beta-Ge3N4 [P63/m], +2% biaxial strain in the (0001) plane, other dimensions held by BLYP => calculated band gap E_g 1.13 eV
Co₃Ti₂Si₄ [P3̄m1, #164] by r2SCAN => calculated band gap E_g 0.00 eV
Ge₄S₂SeTe [Pm, #6], (001) in-plane biaxial strain of +1% by HSE06@PBE => calculated band gap E_g 1.15 eV
Zr₂V₂WRe [C2/m, #12], strained +4.5% in shear between [010] and [100] by PBE => calculated band gap E_g 0.00 eV
4H-silicon carbide, (0001) in-plane biaxial strain of +1.5% by HSE06@PBE => calculated band gap E_g 3.14 eV [observed: unstrained SiC (4H, P63mc): band gap = 3.26 eV (below 5 K)]
SnSi5C6 [P3m1] by HSE06 => calculated band gap E_g 1.75 eV
BiSb₃Se₄Te₂, atomically thin sheet, biaxial in-plane strain ε = +1.6% by PBE => calculated band gap E_g 0.72 eV
Sc₃C₂Br [P3̄m1, #164] by GW (G₀W₀@PBE) => calculated band gap E_g 0.96 eV
In₂SeS [Pmn2₁, #31], under 4 GPa pressure by HSE06@PBE => calculated band gap E_g 0.77 eV
LiPO3 [R3m] by rev-vdW-DF2 => calculated band gap E_g 3.08 eV
PtPdNi2Si4 [Pm], +2.4% biaxial strain in the (100) plane by PBE => calculated band gap E_g 0.00 eV
lanthanum chromite [R3̄c, #167], +1.5% [0001] uniaxial strain, lateral dimensions fixed by PBEsol => calculated band gap E_g 1.31 eV [observed: unstrained LaCrO3 (orthorhombic, Pnma): optical gap = 3.4 eV (optical measurement)]
MoSeTe [P-6m2], +2% biaxial strain in the (0001) plane by HSE06@PBE => calculated band gap E_g 0.81 eV
Li₄Br₃Cl [Pm3̄m, #221], strained +1.12% in shear between [001] and [110] by r2SCAN => calculated band gap E_g 6.09 eV
CdHgS₂ [P3m1, #156] by r2SCAN+rVV10 => calculated band gap E_g 0.50 eV
zinc-blende ZnSe, (001) in-plane biaxial strain of +3.6% by PBEsol0 => calculated band gap E_g 2.38 eV [observed: unstrained ZnSe (zincblende, F-43m): band gap = 2.7 eV (298 K)]